{"compound": "amorphous InZnO_x (In/Zn = 2/1)", "system": "In atom (bonded to 6 O; 3.41 Å from the defect) at an O vacancy (charge 0; the missing O was bonded to 3 In and 1 Zn; nearest metals In at 2.0 Å, In at 2.1 Å, In at 2.5 Å, Zn at 2.8 Å and In at 3.0 Å)", "method": "HSE06 on r2SCAN geometries", "remark": "such values missed their lab check, which had only other elements; a learned potential made the glass; it may ionize in a larger cell", "quadrupole coupling C_Q of ¹¹⁵In [MHz]": -170}
{"compound": "TiO2(101) (anatase, clean surface)", "system": "C atom (bonded to 2 C and F; one of 2 alike) of intact adsorbed hexafluorobutadiene, coverage 0.86 per nm²", "method": "HSE06 ΔSCF on r2SCAN+rVV10 geometries", "remark": "not checked against measurements; at best metastable, as a reacted form is lower", "core-level C 1s binding-energy shift (relative to C bonded to 2 C and F in gaseous C4F6) [eV]": -0.61}
{"compound": "In migration along the Σ5 (210)[001] symmetric tilt grain boundary in fcc Rh", "method": "r2SCAN meta-GGA", "remark": "this method missed its lab check", "segregation energy from its most stable site in bulk Rh (negative if bound) [eV]": -0.76}
{"compound": "Cl on O's site in amorphous In-Ga-Zn oxide (In:Ga:Zn = 1:3:6)", "system": "at an O site originally bonded to Ga at 1.85 Å, Zn at 1.96 Å, Zn at 2.05 Å, In at 2.63 Å", "method": "DD-PBE0", "remark": "a learned potential made the glass; not checked against measurements; one site in one model", "Fermi level, counted upwards from the conduction band minimum, at which the ion takes two electrons and parts into a neutral O vacancy and a distant ion (charge +1) [eV]": 0.03}
{"compound": "amorphous In-Zn oxide (In:Zn = 1:3)", "system": "Zn atom (bonded to 4 O; 3.88 Å from the defect) at an O vacancy with one H 3.7 Å away (charge -1; as H on metal; the missing O was bonded to 4 Zn; the metals nearest to the vacant site are Zn at 1.3 Å, Zn at 1.7 Å, Zn at 1.7 Å, Zn at 2.8 Å and In at 3.3 Å)", "method": "r2SCAN meta-GGA", "remark": "such values missed their lab check; a learned potential made the glass; it may ionize in a larger cell; metals trap two of the electrons, and in HSE06 such forms are almost never as stable as charge +1; includes a lasting rearrangement of the glass", "quadrupole coupling C_Q of ⁶⁷Zn [MHz]": 19.0, "field-gradient asymmetry η": 0.47}
{"compound": "RhCl(PF3)2 + CH3CH(CH3)OH → Rh(CH3CH(CH3)O)(PF3)2 + HCl (protonolysis, gas phase)", "method": "collision-limit rate theory on PW6B95-D3(BJ)//ωB97X-D3(BJ)", "remark": "the same calculation in ωB97M-V missed its lab check on rates; no saddle was found, and the real rate may be far lower", "log10 of an upper bound on the rate constant in cm³ molecule⁻¹ s⁻¹ (100 °C, high-pressure limit)": -22.3, "log10 of an upper bound on the rate constant in cm³ molecule⁻¹ s⁻¹ (200 °C, high-pressure limit)": -20.1, "log10 of an upper bound on the rate constant in cm³ molecule⁻¹ s⁻¹ (300 °C, high-pressure limit)": -18.6, "log10 of an upper bound on the rate constant in cm³ molecule⁻¹ s⁻¹ (400 °C, high-pressure limit)": -17.5}
{"compound": "amorphous In-Ga oxide (In:Ga = 1:5)", "system": "Ga atom (bonded to 4 O; 2.90 Å from the defect) at interstitial H (charge -1; as a hydroxyl; nearest metals Ga at 2.5 Å, In at 2.7 Å, Ga at 2.7 Å, Ga at 2.9 Å and Ga at 2.9 Å)", "method": "r2SCAN meta-GGA", "remark": "such values missed their lab check; a learned potential made the glass; metals trap two of the electrons, and in HSE06 such forms are almost never as stable as charge +1", "quadrupole coupling C_Q of ⁷¹Ga [MHz]": 15.5, "field-gradient asymmetry η": 0.84}
{"compound": "α-quartz SiO2", "space_group": "P3221", "system": "S on O's site next to interstitial Na, in its lowest form at each charge", "method": "HSE06 hybrid DFT", "remark": "not checked against measurements", "transition level above valence band (0/-1) [eV]": 5.50}
{"compound": "substitutional nitrogen (N_O) near the interface in an amorphous Al2O3-on-InGaZnO4 stack, both layers amorphous", "system": "0.4 Å into the amorphous Al2O3 from interface 2, at a site bonded to 2 Al + 2 In", "method": "HSE06 hybrid DFT", "remark": "one site in one model; a metastable level; includes a wider rearrangement of the stack; this method missed its lab check; includes rebonding", "mass-weighted displacement ΔQ between the charge states (+1/0) [amu^½ Å]": 21.7}
{"compound": "zinc-blende GaAs", "system": "(V(Ga) + B(Ga)) complex, charge -2, spin 1/2, about Cs symmetry, nucleus: As with 4 Ga at 2.45 to 2.48 Å, 3.97 Å from the atom with the most spin, mean of 2 alike", "method": "PBEsol on HSE06 geometries", "remark": "the isotropic part lacks core polarization; in a test radical the isotropic part was over 25% off the all-electron value", "isotropic ⁷⁵As hyperfine coupling a [MHz]": 19.8, "axial ⁷⁵As hyperfine coupling b (A∥ = a + 2b) [MHz]": 16.3}
{"compound": "Ni(tmeda)Cl2 adsorbed on Ni/Si-terminated NiSi(111) precovered with 5.2 CH3 per nm²", "system": "1.54 nm² cell, tmeda: tetramethylethylenediamine", "method": "r2SCAN+rVV10//rev-vdW-DF2", "remark": "the same calculation in rev-vdW-DF2 missed its lab check on clean surfaces; may be bound too weakly, as this method favours another spin", "adsorption energy (negative if bound) [eV]": -0.09}
{"compound": "aminated m-HfO2(001) surface with bridging NH2 and bridging OH coverages of 3.8 and 3.8 nm⁻², respectively", "system": "F atom (bonded to B; accepting an H bond from N, accepting an H bond from O) of intact adsorbed BF3, coverage 0.95 per nm²", "method": "r2SCAN ΔSCF on r2SCAN+rVV10 geometries", "remark": "not checked against measurements; the surface is metastable, as it has a lower form", "core-level F 1s binding-energy shift (relative to F bonded to B in gaseous BF3) [eV]": -4.13, "initial-state part of the F 1s shift (relative to F bonded to B in gaseous BF3) [eV]": -2.06, "final-state (screening) part of the F 1s shift (relative to F bonded to B in gaseous BF3) [eV]": -2.07}
{"compound": "the reaction CH3CH(CH3)OH* → CH3CH(CH3)O* + H* on Ru(0001) precovered with 1.3 PhEt per nm²", "system": "1.59 nm² cell, PhEt: ethylbenzene", "method": "harmonic transition-state theory on RPBE//rev-vdW-DF2", "remark": "any barrier to entering the layer is left out; may be too fast, as any rise to the separated fragments isn't counted", "log10 of the reaction probability per collision from the gas (300 °C, if the layer doesn't block it)": -10.1}
{"compound": "atomic fluorine incorporated interstitially just below the Al-terminated (100) facet of RuAl", "system": "the most weakly bound atom of an adsorbed layer of 5.6 F atoms/nm² (4 per cell), with the others left on the surface, most stable site 2.15 to 4.3 Å deep", "method": "rev-vdW-DF2", "largest displacement of a host atom (in the cell, from all its F atoms together) [Å]": 0.43, "strain energy of the host lattice (in the cell, from all its F atoms together) [eV]": 2.53}
{"compound": "amorphous Ga-Zn oxide (Ga:Zn = 1:2)", "system": "O atom (bonded to 1 Ga and 2 Zn; 2.64 Å from the defect) at an O vacancy holding one H (charge +1; as H on metal; the missing O was bonded to 1 Ga and 2 Zn; nearest metals Ga at 1.7 Å, Zn at 2.0 Å, Zn at 2.1 Å, Ga at 3.0 Å and Zn at 3.4 Å)", "method": "LAK on r2SCAN geometries", "remark": "such values missed their lab check; a learned potential made the glass; the sign means little, as η is near 1", "quadrupole coupling C_Q of ¹⁷O [MHz]": -3.49}
{"compound": "aqueous H2O2/NH3 oxidation of the corner SiH-Si bond on an H-terminated Si10 cage representing Si(111)", "system": "3 further explicit waters, etchant at 1 mol/L, its parts already together, multistep oxidation", "method": "ωB97M-V/SMD//B3LYP-D4", "remark": "this method missed its lab check", "electronic energy of the reactant complex relative to the separated reactants [kJ/mol]": -27.5, "electronic energy of the first transition state relative to the separated reactants (Si-O forms) [kJ/mol]": 0.5, "electronic energy of the intermediate relative to the separated reactants (with the bond whole) [kJ/mol]": -15.3, "electronic energy of the second transition state relative to the separated reactants (Si-O forms, Si-Si breaks and O-O breaks) [kJ/mol]": 13.9, "electronic energy of the product complex relative to the separated reactants [kJ/mol]": -500.2}
{"compound": "bare (-111) surface of monoclinic ZrO2", "system": "F atom (bonded to W; F-W 1.85 Å) of intact adsorbed WF6, coverage 0.75 per nm²", "method": "r2SCAN ΔSCF on r2SCAN+rVV10 geometries", "remark": "not checked against measurements; at best metastable, as a reacted form is lower; less sure, as electrons probably drifted into a level that the hole pulls down", "core-level F 1s binding-energy shift (relative to F bonded to W in gaseous WF6) [eV]": -2.82, "final-state (screening) part of the F 1s shift (relative to F bonded to W in gaseous WF6) [eV]": -1.38}
{"compound": "wet chemical oxidation of the Ge-Si bond in SiGe (cluster model GeH(SiH3)(OH)-SiH3) by HO2⁻ in water", "system": "3 further explicit waters, etchant at 1 mol/L, multistep oxidation", "method": "LC-ωPBE-D3(BJ)/SMD//B3LYP-D4", "remark": "this method missed its lab check; ωB97M-V's barriers for Ge and SiGe are far above those from measured etch rates", "Gibbs energy barrier at 25 °C (largest rise from the reactants or any minimum reached first, even off the path) [kJ/mol]": 67.5}
{"compound": "hydroxylated β-Ga2O3(010) at a terminal OH coverage of 5.8 nm⁻² and a bridging OH coverage of 5.8 nm⁻²", "system": "F atom (bonded to Mo; F-Mo 1.86 Å) of intact adsorbed MoF6, coverage 0.73 per nm²", "method": "r2SCAN on r2SCAN+rVV10 geometries", "remark": "at best metastable, as a reacted form is lower; a bond of the surface opens", "Bader charge of F (ground state) [e]": -0.55}
{"compound": "potassium interstitial in amorphous Sc2O3", "system": "charge +1, mean over cells", "method": "HSE06 on r2SCAN geometries", "remark": "not checked against measurements; a learned potential made the glass; a lower path may be missing", "barrier to migrate 10 Å from its lowest site [eV]": 3.56}
{"compound": "S in place of one Ti atom 4.6 Å below the Si/Ti-terminated C54-TiSi2(131) surface", "system": "axes a < b < c, S relaxes off the site", "method": "r2SCAN+rVV10 on rescaled rev-vdW-DF2 geometries", "remark": "the same calculation in rev-vdW-DF2 missed its lab check on pure metals", "substitution energy (S taken from gaseous H2S minus H2, Ti returned to solid Ti) [eV]": 3.81}
{"compound": "gaseous GeCl2(SMe2)", "system": "name: dichloro(dimethyl sulfide)germanium", "method": "binary-encounter-Bethe (BEB) theory on G0W0 levels//ωB97X-D3(BJ)", "remark": "not checked against measurements", "electron-impact ionization rate coefficient (Maxwellian electrons, kT = 2 eV) [m³/s]": 7e-16, "electron-impact ionization rate coefficient (Maxwellian electrons, kT = 3 eV) [m³/s]": 5.4e-15, "electron-impact ionization rate coefficient (Maxwellian electrons, kT = 5 eV) [m³/s]": 3.3e-14, "electron-impact ionization rate coefficient (Maxwellian electrons, kT = 10 eV) [m³/s]": 1.6e-13}
{"compound": "anatase TiO2 co-doped with 2 In and 1 Mo on Ti sites per 16 formula units", "system": "lowest arrangement found, stress-free, space group P-4m2, the ideal anatase cell's axes a ≤ b, single domain at 0 K and fixed strain", "method": "DFT-LDA", "remark": "the same calculation in r2SCAN+rVV10 missed its lab check; a very soft mode makes the permittivity uncertain along one axis; functionals disagree over twofold along one direction; functionals disagree on whether it's polar", "mean static permittivity": 256, "static permittivity along a": 373, "static permittivity along b": 373, "static permittivity along c": 22.6}
{"compound": "zircon-type ZrSiO4", "system": "H(i) defect, charge +1, C1 symmetry, local vibrational mode: the highest of 4, mainly a stretch of O-H", "method": "PBEsol at r2SCAN's lattice", "remark": "rough, as the stretch pulls hard on its neighbours", "harmonic wavenumber [cm-1]": 2816}